Computed values

[r2SCAN+rVV10] wurtzite Zn0.67Mg0.33O(0001) film sandwiched between N-terminated NbN(111) electrodes under short-circuit conditions, ordered-alloy slab of 8 cation planes, minority cations forming zigzag chains, NaCl-structure NbN strained to fit the slab, abrupt single-domain approximation, interface where the polarization points out of the slab (remark: not checked against measurements; an electrode reconstructed): vertical distance between the outermost film cations and the electrode's surface plane = 2.03 Å, buckling of the first electrode layer = 0.02 Å, electrode Bader charge (half nearest the interface) = -2.80 e/nm², average Bader charge of the film's outermost O atoms = -1.41 e, maximum height of the film's O atoms above its outermost cation plane = -0.61 Å
[B2GP-PLYP-D3(BJ)//ωB97X-D3(BJ)] gas-phase dissociative ionization e⁻ + MoO2(acac)2 → MoO(acac)2 + O⁺ + 2 e⁻, acac: acetylacetonato (remark: not checked against measurements): thermochemical reaction threshold ΔE(0 K) = 19.38 eV
[HSE06 on r2SCAN geometries] La2O3 in P-3m1, #164, A-type structure, in tension along [0001], other stresses relaxed (remark: the same calculation in r2SCAN missed its lab check): theoretical tensile strength (estimated at the strain of the r2SCAN stress peak) = 10.5 GPa
[harmonic transition-state theory on RPBE//rev-vdW-DF2] reaction CH2CHCH2* → CH2CH* + CH2* on Si-terminated PtSi(011) (axes b < a < c): log10 of the forward rate coefficient in s⁻¹ at 200 °C = -4.9, log10 of the forward rate coefficient in s⁻¹ at 300 °C = -1.5, log10 of the forward rate coefficient in s⁻¹ at 400 °C = 0.9, lg(k_rev/s⁻¹) at 300 °C, site-normalised, unit coverages = 2.8